Simulation summary

- amorphous SiO2 bearing 4.1 silicon-bound CH3 groups per square nanometer, intact adsorbed HfCl4, coverage 0.69 per nm²: r2SCAN on r2SCAN+rVV10 geometries (remark: one small patch, and a learned potential made the glass; at best metastable, as a reacted form is lower) ΔE_vac (adsorbate-covered minus adsorbate-free surface) 1.11 eV
- ZnInGaO4 (IGZO) [R3m], Se_O defect, on the 3a site with 1 Ga + 3 Zn neighbours at a mean 1.98 Å, with the pure elements as reservoirs: rev-vdW-DF2 with HSE06 band edges (remark: a lower state may be missing; not checked against measurements) defect formation energy at mid-gap 3.81 eV, ground-state defect charge for EF − EV = Eg/2 0.00 e